formula & space group & theory & electronic density of states near the Fermi level (within about 0.2 eV) [states/eV per atom] & DOS spin polarization near E$_F$ [%] & maximum local spin moment [μB] \\
\hline
ZrFeH2 & Cmmm & TPSS & 0.587 & -12.02 & 1.067 \\